one nickel atom on an unsupported 1H-phase MoTe2 monolayer with one tellurium vacancy on the upper side
functional: r2SCAN+rVV10
remark: not checked against measurements
through-sheet diffusion barrier from above, starting at the landing site: 0.76 eV
activation energy for passing through the sheet from below, starting from the landing site: 0.19 eV

single Pt atom on freestanding GaSe monolayer with one Se vacancy in the top Se layer
functional: RPBE on r2SCAN+rVV10 geometries
remark: not checked against measurements; the path crosses beside the opening; a trap on the path costs more to leave; from below, a trap on the path costs more to leave
through-sheet diffusion barrier from above, starting at the landing site: 2.87 eV
activation energy for passing through the sheet from below, starting from the landing site: 0.29 eV